Simulation summary

crystal  system  functional  remark  result
the D022 Al3Ti(112) / 7 atomic planes of N-terminated rock-salt TiN(111) / D022 Al3Ti(112) junction  listed from the bottom up, matched at 3:10:3 surface cells, strained by up to 2.9%, each crystal's close-packed rows turned from the last one's by 28° then 28°, the two leads aligned  DFT (r2SCAN)  an idealized interface; a lower structure may exist  interface distance d_int between TiN and the bottom Al3Ti 1.03 Å; shortest Al-N distance across the bottom TiN/Al3Ti interface 1.93 Å; shortest Al-Ti distance across the bottom TiN/Al3Ti interface 2.84 Å; shortest Ti-N distance across the bottom TiN/Al3Ti interface 1.98 Å; shortest Ti-Ti distance (between the lower Al3Ti and the TiN) 2.88 Å
alpha-quartz GeO2  O vacancy adjacent to a Ge vacancy (V_O–V_Ge), charge +1, spin 1/2, about C1 symmetry, nucleus: Ge with 4 O at 1.74 to 1.75 Å, 4.42 Å from the atom with the most spin  hybrid DFT (HSE06)  -  e²qQ/h of ⁷³Ge 6.82 MHz; asymmetry parameter of the electric-field-gradient (EFG) tensor 0.61; spin-up minus spin-down electron count in the atom's Voronoi cell 0.000 electrons
m-HfO2  N at an interstitial site adjacent to Ti replacing Hf (N_i–Ti_Hf), total magnetization (μB): 1 for q = -2, 0 for q = -3, metastable minimum for q = -2  HISS  one charge is never the lowest (negative U); the same atoms are lower as another defect; such barriers missed their lab check, and real ones can be far lower  classical electron capture barrier at charge -2 from the configuration coordinate diagram 0.45 eV; electron capture barrier from Marcus theory (initial charge state -2) 0.20 eV
gas-phase oxidative addition RhCp(CO) + H2S → RhHCp(SH)(CO)  -  PW6B95-D3(BJ)//ωB97X-D3(BJ)  the same calculation in ωB97M-V missed its lab check on activation energies  activation enthalpy at 298 K relative to the separated reactants on the singlet surface -96.6 kJ/mol